Computed values

crystal & system & functional & remark & result \\
\hline
the gas-phase addition Mo((CH3)3CN)2Cl2 + N2H4 → Mo((CH3)3CNH)((CH3)3CN)(NH2NH)Cl2 & - & transition-state theory with Eckart tunneling on PBE0-D3(BJ)//ωB97X-D3(BJ) (ωB97X-V for some structures) & not checked against measurements; may be far slower at low pressure & log₁₀[k∞(100 °C)/(cm³ molec⁻¹ s⁻¹)] -22.4; log₁₀[k∞(200 °C)/(cm³ molec⁻¹ s⁻¹)] -21.1; log₁₀[k∞(300 °C)/(cm³ molec⁻¹ s⁻¹)] -20.2; log₁₀[k∞(400 °C)/(cm³ molec⁻¹ s⁻¹)] -19.4 \\
zinc substituting for hafnium near the interface of amorphous HfO2 on amorphous InGaZn4O7 & interface 2, depth 1.1 Å into a-HfO2, 6 oxygen neighbors & HISS & one site in one model; a metastable level in HSE06; not converged with the cell's size; the same calculation in HSE06 missed its lab check & ε(-1/-2) − E_VBM, a-InGaZn4O7 1.64 eV \\